L12 Fe3Pt (Pm-3m) (+3% biaxial strain in the (111) plane, other dimensions held) was studied in r²SCAN, where its net magnetization equals 2.38 μB per atom. Experimentally, unstrained Fe3Pt (Cu3Au (L1_2) type, ordered, Pm-3m) has a saturation moment per atom of 2.2 μB (extrapolated to 0 K, magnetization). Within r²SCAN, ScInAlN₃ (P3̄m1) is found to have a conduction-band effective mass of 0.47 m_0. Al₂TeSe₄ (I4/m) was studied in PBEsol+D3(BJ), where its softest optical mode frequency at q = 0 (negative if unstable) equals 96.54 cm^-1, its relative permittivity εr (electronic contribution, averaged over directions) equals 10.84, its n∞ (orientational average) equals 3.292 and its birefringence (ne − no) equals -0.780. MoAu₃ (Pmmn) was studied in PET-OMat-S (machine-learned potential) (remark: without LO-TO splitting), where its highest phonon wavenumber at q = 0 (without LO–TO splitting) equals 173 cm^-1.